Calculated properties

DFT-r2SCAN run on LaYTl2Te2S2 (space group P2/m) (remark: doubtful: the cell and its end members may not have kept one structure) finished: ΔH_mix relative to LaYTl2S4 (P2/m) and LaYTl2Te4 (P2/m) = 79.39 meV per atom